First-principles data

DFT (r2SCAN) predicts that the (10-11) surface of Er5Ge3C (P63/mcm) has a surface energy γ of 1.23 J/m^2.

r2SCAN+rVV10 gives the (211) surface of Rb2AlF5 (P4/mmm) a surface energy γ of 0.44 J/m^2.

DFT (r2SCAN) gives the (114) surface of Tb3Ga8 (Immm) a surface energy γ of 0.86 J/m^2.

DFT (r2SCAN) predicts that a (331) slab of TiW2Re (F-43m) has a surface energy γ of 3.50 J/m^2.

r2SCAN+U gives a (100) slab of MnTa2O6 (P42/mnm) a surface energy γ of 1.15 J/m^2.

DFT (r2SCAN) predicts that a (10-1) slab of Li4Sr3Si2N6 (C2/m) has a surface energy γ of 1.10 J/m^2.

DFT (r2SCAN) predicts that a (11-23) slab of Ag3Mg2SbO6 (R-3c) (remark: may be polar) has a surface energy γ of 1.26 J/m^2.

DFT (r2SCAN) predicts that a (11-23) slab of Th2Zn17-type Y2Fe17 has a surface energy γ of 2.04 J/m^2.